Calculations on a substrate-free ZrO$_2$ film 8 cation layers thick, cut parallel to the (110) plane of the monoclinic P21/c crystal (2×1 cell, bare) with r²SCAN on r²SCAN+rVV10 geometries (remark: not checked against measurements) yield a γ$_{surf}$ (mean of both faces) of 1.49 J/m2, a relative energy with the bulk monoclinic (P21/c) phase set to zero of 448.4 meV per cation and an abs. face-to-face vacuum-level offset of 0.00 eV.
With one-shot HSE06 on r²SCAN+rVV10 orbitals and geometries, we obtain for a free-standing (112) slab of tetragonal (P42/nmc) HfO$_2$ with 8 cation layers (indexed on a 3.6 × 3.6 × 5.2 Å cell, with 3 HF taken up on each face per 36 Å² cell) (remark: not checked against measurements; it may have no barrier to the lower form; only metastable) a γ$_{surf}$ (mean of both faces, relative to the crystal and free HF at 0 K) of -0.97 J/m2, an excess energy over the bulk monoclinic (P21/c) polymorph and free HF molecules at 0 K of -120.1 meV per cation and an average adsorption energy E$_{ads}$ per HF molecule, referenced to the clean slab (negative if favourable) of -2.016 eV.
Calculations on a free-standing Hf$_{0.5}$Zr$_{0.5}$O$_2$ slab (parent phase: polar orthorhombic Pca21, orientation: (100), cation layers: 6) (polar axis c, Hf and Zr in alternate planes, 2×1 cell, bare) with r²SCAN on r²SCAN+rVV10 geometries (remark: not checked against measurements) yield a γ$_{surf}$ (mean of both faces) of 1.59 J/m2, a relative energy with the bulk monoclinic (P21/c) phase set to zero of 476.9 meV per cation, a ΔE$_{bulk}$ of the parent phase relative to the m-phase (P21/c) of 54.6 meV per cation and a vacuum level step across the film (positive-polarization side minus negative-polarization side) of -0.72 eV.